First-principles data

| Crystal | Space group | System | Method | Result |
|---|---|---|---|---|
| Ag<sub>4</sub>PdNiSn<sub>2</sub> | Pm | - | SevenNet-0 (machine-learned potential) | E<sub>form</sub> -0.08 eV per atom |
| TiSiO<sub>4</sub> | Pmma | - | SevenNet-l3i5 (machine-learned potential) | shear modulus (VRH average) 26.96 GPa; modulus of elasticity (Hill average) 74.68 GPa; ν<sub>VRH</sub> 0.385; longitudinal wave velocity of the polycrystalline aggregate 8.816 km s⁻¹; polycrystalline transverse sound velocity 3.810 km s⁻¹; elastic Debye temperature θ<sub>D</sub> 465.5 K |
| CoNiGeSi | Pmn2<sub>1</sub> | +1.2% uniaxial strain along [010] | SevenNet-0 (machine-learned potential) | average volume per atom 12.6 A^3/atom |
| Zn2ZrTiO6 | C2/m | -2% biaxial strain in the (001) plane | PBE | directionally averaged hole effective mass (harmonic mean) 0.920 m0; E(ε) − E(0) 7.087 meV atom⁻¹; mean in-plane normal stress in the tension-positive convention -4.487 GPa |